Calculated properties

Hf2Zr3N4(10-11) surface in P-3m1, t_film = 5.4 Å
functional: r2SCAN+SOC
density of states N(E) averaged over approximately EF ± 0.2 eV: 0.528 states/eV per atom

La6AlTe2 in P-62m, (10-10) surface, 7.5 Å film
functional: DFT (r2SCAN)
density of states N(E) averaged over approximately EF ± 0.2 eV: 1.395 states/eV per atom

NiCu in R-3m, (10-11) surface, 4.3 Å film
functional: DFT (r2SCAN)
density of states N(E) averaged over approximately EF ± 0.2 eV: 0.636 states/eV per atom
spin polarisation near the Fermi level: -48.89 %
maximum local spin moment: 0.869 μB

Zr2Fe3Si(10-10) surface in P6_3/mmc, t_film = 8.5 Å
functional: HISS
density of states N(E) averaged over approximately EF ± 0.2 eV: 0.382 states/eV per atom
spin polarisation near the Fermi level: -8.10 %
maximum local spin moment: 3.257 μB

NbW2(100) surface in Cmmm, t_film = 9.6 Å
functional: r2SCAN+rVV10
density of states N(E) averaged over approximately EF ± 0.2 eV: 0.825 states/eV per atom

In5Te2SeS2(11-20) surface in R-3m, t_film = 6.2 Å
functional: DFT (r2SCAN)
density of states N(E) averaged over approximately EF ± 0.2 eV: 0.176 states/eV per atom

CaPd2GeSi(100) surface in I4mm, t_film = 4.2 Å
functional: hybrid DFT (HSE06)
remark: doubtful
density of states N(E) averaged over approximately EF ± 0.2 eV: 0.487 states/eV per atom

Sr2P in Fd-3m, (001) surface, 12.5 Å film
functional: DFT (r2SCAN)
density of states N(E) averaged over approximately EF ± 0.2 eV: 0.469 states/eV per atom

Pt3Cu2 in P4/m
functional: HISS
density of states N(E) averaged over approximately EF ± 0.2 eV: 0.554 states/eV per atom

Au3Ag2In in P-6m2
functional: DFT (r2SCAN)
density of states N(E) averaged over approximately EF ± 0.2 eV: 0.266 states/eV per atom

Sc3Ru2Ir(10-10) surface in P-3m1, t_film = 7.8 Å
functional: DFT (r2SCAN)
density of states N(E) averaged over approximately EF ± 0.2 eV: 0.575 states/eV per atom

Mg3RhPt2 in P-3m1, (10-10) surface, 11.4 Å film
functional: DFT (LDA)
density of states N(E) averaged over approximately EF ± 0.2 eV: 0.405 states/eV per atom

La3Ni3Ge2, (001) film, ca. 8 Å thick, in the ordered crystal's own setting, outermost La sites occupied by Y
functional: DFT (PBEsol)
density of states N(E) averaged over approximately EF ± 0.2 eV: 1.181 states/eV per atom

HfTa2MoC4(010) surface in C2/m, t_film = 7.9 Å
functional: r2SCAN+SOC
density of states N(E) averaged over approximately EF ± 0.2 eV: 0.455 states/eV per atom

Ti3RhZn2 in P4mm
functional: DFT (r2SCAN)
density of states N(E) averaged over approximately EF ± 0.2 eV: 0.604 states/eV per atom

CoIn(10-11) surface in P6/mmm, t_film = 10.4 Å
functional: DFT (PBEsol)
density of states N(E) averaged over approximately EF ± 0.2 eV: 1.150 states/eV per atom
spin polarisation near the Fermi level: -51.54 %
maximum local spin moment: 1.304 μB

MnPtAl(11-20) surface in P6_3/mmc, t_film = 8.6 Å
functional: DFT (PBEsol)
density of states N(E) averaged over approximately EF ± 0.2 eV: 0.723 states/eV per atom
spin polarisation near the Fermi level: -42.65 %
maximum local spin moment: 3.538 μB

CaMg6Zn6 in P6/mmm, (10-11) surface, 12.6 Å film
functional: DFT (r2SCAN)
remark: doubtful
density of states N(E) averaged over approximately EF ± 0.2 eV: 0.326 states/eV per atom

copper(I) telluride (Cu2Te) in Cmcm
functional: DFT (LDA)
density of states N(E) averaged over approximately EF ± 0.2 eV: 0.415 states/eV per atom

Sc2ZnN(110) surface in Cmcm, t_film = 9.3 Å
functional: HSE12s
density of states N(E) averaged over approximately EF ± 0.2 eV: 0.569 states/eV per atom

RuCoGaGe(110) surface in F-43m, t_film = 8.3 Å
functional: DFT (r2SCAN)
density of states N(E) averaged over approximately EF ± 0.2 eV: 0.504 states/eV per atom

TiTa2NbC4(100) surface in I-4m2, t_film = 6.6 Å
functional: hybrid DFT (HSE06)
density of states N(E) averaged over approximately EF ± 0.2 eV: 0.241 states/eV per atom

La4InGa3 in R-3m, (11-20) surface, 8.0 Å film
functional: hybrid DFT (HSE06)
remark: doubtful: the cell's symmetry or starting geometry may have kept it from a lower structure
density of states N(E) averaged over approximately EF ± 0.2 eV: 0.918 states/eV per atom

Zr3RhN in Cmcm, (110) surface, 9.4 Å film
functional: hybrid DFT (HSE06)
density of states N(E) averaged over approximately EF ± 0.2 eV: 0.621 states/eV per atom